Calculations on Ba2La2O2SeS2 (C2/m) with SevenNet-0 (machine-learned potential) yield a shear modulus (VRH average) of 18.77 GPa, a Young's modulus (Voigt–Reuss–Hill average) of 47.84 GPa, a Γ-point frequency of the computational cell's topmost phonon branch of 509.4 1/cm, an E$_{mix}$ (ref. Ba$_2$La$_2$O$_2$S$_3$ and Ba$_2$La$_2$O$_2$Se$_3$, both C2/m) of 14.76 meV atom⁻¹, a Poisson's ratio (Voigt–Reuss–Hill average) of 0.274 and an aggregate compressional wave velocity V$_P$ of 3.521 km/s.

Calculations on Nb2Ru4Mo3 (P-3m1) with PET-OMAD-S (machine-learned potential) yield a shear modulus (VRH average) of 59.65 GPa, a Young's modulus (Voigt–Reuss–Hill average) of 165.5 GPa, a C11 of 349.9 GPa, a C12 of 215.2 GPa, a C13 of 179.6 GPa and a C33 of 348.4 GPa.

With MACE-MPA-0 (machine-learned potential), we obtain for Ir$_2$CoNi (C2/m, No. 12) a shear modulus (VRH average) of 157.6 GPa, a Young's modulus (Voigt–Reuss–Hill average) of 401.1 GPa, a Poisson's ratio (Voigt–Reuss–Hill average) of 0.273, an aggregate compressional wave velocity V$_P$ of 5.601 km/s, a transverse elastic wave velocity in the polycrystal of 3.132 km/s and a Debye temperature Θ$_D$ from the average sound velocity of 441.7 K.

Calculations on CaCu2Zn3 (P6/mmm) with PET-OMAD-S (machine-learned potential) yield a shear modulus (VRH average) of 44.86 GPa, a Young's modulus (Voigt–Reuss–Hill average) of 114.3 GPa, a C11 of 129.5 GPa, a C12 of 47.96 GPa, a C13 of 61.85 GPa and a C33 of 169.3 GPa.

With PET-OMat-S (machine-learned potential), we obtain for Na2Mg2AsSb (P4mm) a shear modulus (VRH average) of 17.15 GPa, a Young's modulus (Voigt–Reuss–Hill average) of 43.14 GPa, a C11 of 64.96 GPa, a C12 of 7.55 GPa, a C13 of 16.72 GPa and a C33 of 54.83 GPa.

With PET-MAD-S 1.6 (machine-learned potential), we obtain for RbInF2Cl2 (P4/mmm, no. 123) a shear modulus (VRH average) of 20.71 GPa, a Young's modulus (Voigt–Reuss–Hill average) of 53.82 GPa, a C11 of 120.2 GPa, a C12 of 13.49 GPa, a C13 of 18.87 GPa and a C33 of 69.72 GPa.

With PBEsol, we obtain for ScIn$_2$AlN$_4$ (Cmmm, No. 65) a shear modulus (VRH average) of 117.0 GPa, a Young's modulus (Voigt–Reuss–Hill average) of 294.3 GPa, a Poisson's ratio (Voigt–Reuss–Hill average) of 0.258, an aggregate compressional wave velocity V$_P$ of 7.379 km/s and a transverse elastic wave velocity in the polycrystal of 4.214 km/s.

With PBEsol, we obtain for Ga$_3$BN$_2$P$_2$ (P$\bar{4}$m2, No. 115) a shear modulus (VRH average) of 91.89 GPa, a Young's modulus (Voigt–Reuss–Hill average) of 227.8 GPa, a C11 of 288.4 GPa, a C12 of 45.64 GPa and a C13 of 104.3 GPa.

With PET-OMat-S (machine-learned potential), we obtain for BaSrI$_2$Br$_2$ (Pmn2$_1$, No. 31) a shear modulus (VRH average) of 9.93 GPa, a Young's modulus (Voigt–Reuss–Hill average) of 26.31 GPa, a Γ-point frequency of the computational cell's topmost phonon branch of 122.1 1/cm, an E$_{mix}$ (ref. BaIBr and SrIBr, both Pnma) of 5.600 meV atom⁻¹, a Poisson's ratio (Voigt–Reuss–Hill average) of 0.325 and an aggregate compressional wave velocity V$_P$ of 2.821 km/s.

Calculations on BeCd$_5$Se$_2$Te$_4$ (P3m1, No. 156) with PET-OMat-S (machine-learned potential) yield a shear modulus (VRH average) of 14.99 GPa, a Young's modulus (Voigt–Reuss–Hill average) of 39.92 GPa, a C11 of 56.88 GPa, a C12 of 30.45 GPa, a C13 of 26.69 GPa and a C33 of 75.76 GPa.

Calculations on Na$_3$Mg$_2$BiO$_6$ (C2/m, No. 12) with PBEsol yield a shear modulus (VRH average) of 63.14 GPa, a Young's modulus (Voigt–Reuss–Hill average) of 154.4 GPa, a Poisson's ratio (Voigt–Reuss–Hill average) of 0.222, an aggregate compressional wave velocity V$_P$ of 5.923 km/s and a transverse elastic wave velocity in the polycrystal of 3.539 km/s.

With PET-OMAD-S (machine-learned potential), we obtain for TiV$_2$C$_2$ (R$\bar{3}$m, No. 166) a shear modulus (VRH average) of 114.8 GPa, a Young's modulus (Voigt–Reuss–Hill average) of 293.1 GPa, a C11 of 421.7 GPa, a C12 of 103.1 GPa, a C13 of 128.8 GPa and a C33 of 408.6 GPa.